Calculated properties

* NbRu₃Co₂Al₄ in P4mm, no. 99, neutral vacancy on the aluminum sublattice (V_Al) (site 3 of 4), 40 atoms per supercell: r2SCAN+rVV10 density of states N(E) averaged over approximately EF ± 0.4 eV 0.552 states/eV per atom, spin polarization ratio near the Fermi energy 2.53 %, cell spin magnetic moment 9.323 μB, highest spin magnetic moment among all atomic sites 1.420 μB
* CaIr₂Al₉ in P6/mmm, no. 191: MACE-MPA-0 (machine-learned potential) G_VRH 37.99 GPa, Hill-averaged Young's modulus 100.0 GPa, elastic constant C11 154.4 GPa, elastic constant C12 90.10 GPa, elastic constant C13 63.99 GPa, elastic constant C33 102.4 GPa
* Hf₃NbCN₂ in Imm2, no. 44, neutral vacancy on the niobium sublattice (V_Nb), 35 atoms per supercell: r2SCAN density of states N(E) averaged over approximately EF ± 0.4 eV 0.446 states/eV per atom
* RuPt₂Au(112̄0) in R3̄m, no. 166, 5.5-Å-thick slab: r2SCAN E_surf 1.96 J m⁻²
* Hf₂Ta₃, thin film exposing the (001) face, parent-cubic {433} orientation, thickness of about 9 Å, with replacement of the outermost hafnium by zirconium: HSE06 density of states N(E) averaged over approximately EF ± 0.2 eV 0.761 states/eV per atom
* Mg₂Pt₉Sb in P4/mmm, no. 123, neutral vacancy on the platinum sublattice (V_Pt) (site 2 of 4), 24-atom simulation cell, with respect to the elemental phases: HSE06 (remark: doubtful: it includes the strain energy of another functional's geometry) ΔEf 1.60 eV
* Ni₄PdGa₃ in P4/mmm, no. 123: PBEsol average volume per atom 12.0 Å³ per atom
* HfZrTa₂Si₂ in I4mm, no. 107: PET-OMat-S (machine-learned potential) elastic constant C44 81.23 GPa, VRH Poisson's ratio 0.299